Formula	Symmetry	Case	Theory	Result
Ga7N3As4	R3m	external pressure of 16 GPa	r2SCAN+D3(BJ)	average DOS within approximately ±0.4 eV of the Fermi level 0.060 states/eV per atom
La6CuPdAl6Si4	P-62m	-	DFT-PBEsol	volume 21.5 A^3/atom